{"compound": "B-tantalum pentoxide", "system": "ruthenium replacing tantalum", "method": "r2SCAN", "distance from the Ru atom to its nearest neighbour, O (charge +3) [Å]": 1.74, "displacement of the Ru atom from the lattice site (charge +3) [Å]": 0.11, "distance from the Ru atom to its nearest neighbour, O (charge +2) [Å]": 1.78, "displacement of the Ru atom from the lattice site (charge +2) [Å]": 0.10, "distance from the Ru atom to its nearest neighbour, O (charge -1) [Å]": 1.84, "displacement of the Ru atom from the lattice site (charge -1) [Å]": 0.13}
{"compound": "tetragonal lead titanate", "system": "ruthenium replacing lead", "method": "HSE06", "distance from the Ru atom to its nearest neighbour, O (charge +4) [Å]": 1.61, "displacement of the Ru atom from the lattice site (charge +4) [Å]": 0.78, "distance from the Ru atom to its nearest neighbour, O (charge +1) [Å]": 1.93, "displacement of the Ru atom from the lattice site (charge +1) [Å]": 1.15, "distance from the Ru atom to its nearest neighbour, O (charge 0) [Å]": 2.01, "displacement of the Ru atom from the lattice site (charge 0) [Å]": 1.24}
{"compound": "rhombohedral yttrium oxyfluoride", "space_group": "R-3m, #166", "system": "ruthenium interstitial defect", "method": "r2SCAN", "distance from the Ru atom to its nearest neighbour, O (charge +5) [Å]": 1.98, "distance from the Ru atom to its nearest neighbour, O (charge +4) [Å]": 2.03, "distance from the Ru atom to its nearest neighbour, O (charge +3) [Å]": 2.12, "distance from the Ru atom to its nearest neighbour, O (charge +2) [Å]": 2.16, "distance from the Ru atom to its nearest neighbour, O (charge +1) [Å]": 2.18, "distance from the Ru atom to its nearest neighbour, O (charge 0) [Å]": 2.36}
{"compound": "cubic SrTiO3", "space_group": "Pm-3m", "system": "Ru on Ti's site", "method": "HSE06", "distance from the Ru atom to its nearest neighbour, O (charge +1) [Å]": 1.93, "displacement of the Ru atom from the lattice site (charge +1) [Å]": 0.00, "distance from the Ru atom to its nearest neighbour, O (charge 0) [Å]": 1.92, "displacement of the Ru atom from the lattice site (charge 0) [Å]": 0.00, "distance from the Ru atom to its nearest neighbour, O (charge -1) [Å]": 2.00, "displacement of the Ru atom from the lattice site (charge -1) [Å]": 0.00}
{"compound": "alpha-alumina", "space_group": "R-3c, #167", "system": "ruthenium interstitial defect", "method": "DD-RSH-CAM", "remark": "this charge state isn't settled", "distance from the Ru atom to its nearest neighbour, O (charge -2) [Å]": 2.01, "distance from the Ru atom to its nearest neighbour, O (charge -4) [Å]": 2.15}
{"compound": "YAG (YAG)", "system": "ruthenium replacing aluminum, substitutional site 16a, coordination number 6 with O ligands, mean bond length at the site 1.92 Å", "method": "HSE06", "distance from the Ru atom to its nearest neighbour, O (charge -1) [Å]": 2.12, "displacement of the Ru atom from the lattice site (charge -1) [Å]": 0.00}
{"compound": "ferroelectric lithium tantalate", "space_group": "R3c, #161", "system": "ruthenium replacing tantalum", "method": "HSE06", "distance from the Ru atom to its nearest neighbour, O (charge 0) [Å]": 1.88, "displacement of the Ru atom from the lattice site (charge 0) [Å]": 0.04, "distance from the Ru atom to its nearest neighbour, O (charge -1) [Å]": 1.89, "displacement of the Ru atom from the lattice site (charge -1) [Å]": 0.08, "distance from the Ru atom to its nearest neighbour, O (charge -2) [Å]": 2.00, "displacement of the Ru atom from the lattice site (charge -2) [Å]": 0.10}
{"compound": "rhombohedral perovskite lanthanum aluminate", "system": "ruthenium replacing aluminum", "method": "DD-RSH-CAM", "distance from the Ru atom to its nearest neighbour, O (charge +3) [Å]": 1.90, "displacement of the Ru atom from the lattice site (charge +3) [Å]": 0.00, "distance from the Ru atom to its nearest neighbour, O (charge +2) [Å]": 1.90, "displacement of the Ru atom from the lattice site (charge +2) [Å]": 0.00, "distance from the Ru atom to its nearest neighbour, O (charge +1) [Å]": 1.91, "displacement of the Ru atom from the lattice site (charge +1) [Å]": 0.00}